DFT results

When ⅔ H + ⅓ I on Si(111) is calculated with HSE06, the electron affinity energy is 4.30 eV.
When the (111) C face of zinc-blende SiC strained by +2.6% with CCH, CN and hydrogen each occupying a third of the surface sites is calculated with HSE06, the electron affinity energy is 5.49 eV.
When H-terminated diamond (111) under −1% strain is calculated with HSE06, the electron affinity energy is -1.61 eV.